First-principles data

Crystal; Space group; Case; measured; Method; Remark; Result
Al3As5In2; R3m, No. 160; (11-20) surface, 4.1 Å film; -; PBE; -; computed direct gap E_g,dir 2.008 eV
w-BN; -; -; BN (phase not stated): band gap 6.4 eV (300 K, indirect); HSE06; -; "computed largest energy gap near the Fermi level 6.519 eV; computed gap between the highest occupied and lowest unoccupied levels 6.519 eV"
Ni2P2S3Te3; Cm, No. 8; two-dimensional crystal, 1 layer; -; LDA; doubtful; work function Φ 4.9 eV
L12 PtNi3; Pm-3m; (111) surface, 6.2 Å film; -; PBEsol; -; work function Φ 5.3 eV
SrCaAu4O8; I-4; -; -; PBEsol+D3; -; "computed largest energy gap near the Fermi level 1.498 eV; computed gap between the highest occupied and lowest unoccupied levels 1.498 eV"
C3GeSi3Sn; R3m, No. 160; neutral hydrogen interstitial, 32-atom cell; -; r²SCAN; -; density of states within about 0.4 eV of the Fermi energy 0.078 states/eV per atom
HfSiC2; R3m; (11-20) surface, 11.5 Å film; -; PBEsol; -; surface formation energy 1.5 J/m²
BiSbTe3; R3m, No. 160; two-dimensional crystal, 2 layers; -; r²SCAN+rVV10; doubtful: it includes the strain energy of another functional's geometry; energy of cleavage 0.3 J/m²
C3Ta2V; Immm, No. 71; (001) surface, 9.3 Å film; -; PBE; -; work function Φ 3.9 eV
Ba2PtAuAs2; P-6m2; (11-20) surface, 6.6 Å film; -; PBEsol; -; "avg. NN distance r_NN 2.731 Å; vertical distance between the film's topmost and bottommost nuclei 4.815 Å; shortest interatomic distance d_min 2.421 Å"
HfS6Sn2; -; two-dimensional crystal; -; PBEsol; -; ionisation energy 6.8 eV
CHf2N3Zr2; R-3m, No. 166; -; -; WC; -; density of states within about 0.4 eV of the Fermi energy 0.289 states/eV per atom
TaMoC2; Imm2; (100) surface, 4.4 Å film; -; PBEsol; -; surface formation energy 3.3 J/m²
Co2NiRuSi8; Fmmm, No. 69; neutral ruthenium interstitial, 24-atom cell; -; PBEsol; -; density of states within about 0.4 eV of the Fermi energy 0.342 states/eV per atom
FeMoPt2; P4/mmm, No. 123; (110) surface, 5.7 Å film; -; PBEsol; -; "density of states within about 0.2 eV of the Fermi energy 0.972 states/eV per atom; largest atomic spin magnetic moment 3.062 Bohr magnetons"
C2VZr; R-3m, No. 166; (11-20) surface, 7.8 Å film; -; PBEsol; -; surface formation energy 3.0 J/m²
AlB2; P6/mmm, No. 191; substitutional mercury impurity at the aluminum site, 1 in 8; -; PBEsol; -; density of states within about 0.4 eV of the Fermi energy 0.150 states/eV per atom
cubic InN; -; (110) surface, 14.1 Å film; InN (P63mc): electron affinity 5.7 eV; PBE+D3; -; electron affinity (EA) 4.9 eV
CoCu; C2/m, No. 12; (100) surface, 12.3 Å film; -; PET-OMat-S (machine-learned potential); -; surface formation energy 1.8 J/m²
GeBiSbSe4; -; neutral Bi-on-Sb antisite in a sheet, 28-atom cell; -; r²SCAN; doubtful; ionisation energy 4.9 eV
KLaC2O6; Pmn21; -; -; PBEsol; -; conduction-band effective mass 1.53 m_0
Pt3SSe5; -; substitutional nitrogen impurity at the sulfur site in a sheet, 1 in 4; -; PBEsol; doubtful; ionisation energy 5.5 eV
In2N5Sc3; R-3m, No. 166; neutral indium vacancy, 30-atom cell, from the pure elements; -; PBEsol; doubtful: it includes the strain energy of another functional's geometry; energy of formation 5.1 eV
NbSSe; P-3m1, No. 164; substitutional phosphorus impurity at the selenium site, 1 in 8; -; PBE; doubtful: it includes the strain energy of another functional's geometry; energy of substitution 1.5 eV